Computed values

[r²SCAN+rVV10] SiMe3(NMe2) adsorbed on fluorinated hexagonal La2O3(0001), with 15.0 F per nm², molecular adsorption, coverage 0.83 nm⁻² (remark: one of several forms of this termination; the surface is metastable, as it has a lower form): shortest bond from adsorbate N to surface La = 2.76 Å, largest change in Si-N bond length on adsorption = 0.062 Å, largest change in C-N bond length on adsorption = 0.031 Å, largest change in C-H bond length on adsorption = -0.010 Å